[vdW-DF-C09] cubic Ba4Ag intermetallic (Pm-3m): density of states within about 0.2 eV of the Fermi level = 0.852 states/eV per atom
[DFT (r2SCAN)] tetragonal yttrium zirconium arsenide Y2ZrAs3 (I4/mmm): density of states within about 0.2 eV of the Fermi level = 0.280 states/eV per atom, shear modulus (Hill average) = 63.73 GPa, Young's modulus (Hill average) = 156.1 GPa, elastic constant C11 = 173.1 GPa, elastic constant C12 = 81.10 GPa, elastic constant C13 = 28.57 GPa
[DFT (LDA)] MnP-type platinum monogermanide, biaxially strained by +1.5% in the (100) plane: density of states within about 0.2 eV of the Fermi level = 0.296 states/eV per atom
[LAK] trigonal Pt3Au2 intermetallic (P-3m1): density of states within about 0.2 eV of the Fermi level = 0.864 states/eV per atom